With transition-state theory on r2SCAN+rVV10, we obtain for pyrrole adsorbed on amorphous HfO2 with 6.7 OH per nm² (1.19 nm² cell) (remark: not checked against measurements; one patch of a glass that a learned potential made) an Arrhenius activation energy of molecular desorption at 250 °C of 0.77 eV, a log10 A (s⁻¹), molecular desorption, 250 °C of 16.6, a log10 of the first-order rate constant for molecular desorption in s⁻¹ at 150 °C of 7.4, a log10 of the first-order rate constant for molecular desorption in s⁻¹ at 250 °C of 9.2, a log10 of the first-order rate constant for molecular desorption in s⁻¹ at 350 °C of 10.4 and a log10 of the first-order rate constant for molecular desorption in s⁻¹ at 450 °C of 11.2. With ωB97M-V//ωB97X-D3(BJ), we obtain for the gas-phase ion-pair formation e⁻ + Al(hfac) → Al⁺ + hfac⁻ + e⁻ (hfac: hexafluoroacetylacetonato) (remark: not checked against measurements) a 0 K thermochemical threshold energy of 7.00 eV. With PBEsol on r2SCAN geometries, we obtain for dissolved Cu in ZrC in Fm-3m (rich limits set by the pure elements or spontaneous vacancies, ignoring other compounds) (remark: the same calculation in r2SCAN missed its lab check) an equilibrium activation energy Q for diffusion via C vacancies in the Zr-rich limit, measured from its lowest-energy site of 2.82 eV and a C-rich equilibrium activation enthalpy of diffusion via V_C, with its most stable site as the zero of energy of 3.78 eV. With r2SCAN, we obtain for an O atom (bonded to 4 In; 2.68 Å from the defect) at interstitial H (charge -1; as H on metal; nearest metals In at 1.8 Å, In at 2.3 Å, In at 2.5 Å, In at 2.5 Å and In at 3.2 Å) in amorphous In2O3 (remark: not checked against measurements; a learned potential made the glass; usually not the lowest form at this charge; without the cell's charged background, about 0.2 eV higher per unit of positive charge; with the core hole its sign may differ) an initial-state O 1s core-level binding energy shift relative to the O average in the defect-free film of 0.08 eV and an O 1s binding energy shift in the initial-state approximation, relative to the same atom without the defect of 0.22 eV. Calculations on Zr vacancy in Zr4Al3 in P6/mmm (the 2e Zr site) with r2SCAN yield a ΔV_rel, 189-site supercell of -12.5 Å3 and a shortest vacancy–Zr distance of 2.19 Å. Calculations on the elementary step MoO(NH2)Cl3* → MoO(HCl)(NH)Cl2* on β-Mo2N(001) with Mo/N termination with optB88-vdW//rev-vdW-DF2 (remark: the same calculation in rev-vdW-DF2 missed its lab check; only an estimate, as no saddle converged) yield a forward activation barrier from the adsorbed reactant of 1.51 eV. With r2SCAN+rVV10, we obtain for (0001)-oriented wurtzite Al0.75Sc0.25N between shorted (111)-oriented chromium electrodes (8 cation planes thick, ordered alloy with zigzag chains of the rarer cation, bcc Cr strained to fit the film, abrupt single-domain model) (remark: not checked against measurements) a lowest eigenvalue of the in-plane strain tensor of the electrode matched to the film (tension positive) of -7.1 % and an upper principal value of the electrode's lattice-mismatch strain when fitted to the film (positive if stretched) of -6.5 %. Calculations on N incorporated on the O sublattice adjacent to a Li interstitial (N(O)–Li(i)) in monoclinic Ga2O3 (in its lowest form at each charge) with HSE06 (remark: not checked against measurements) yield a lowest principal value of the force dipole tensor at defect charge q = 0 (positive when it dilates the crystal) of 3.7 eV, a P2 (q = 0), elastic dipole tensor eigenvalue with P1 ≤ P2 ≤ P3 (positive for expansion) of 7.7 eV and an elastic dipole tensor, max. principal value (q = 0, > 0 for expansion) of 15.5 eV.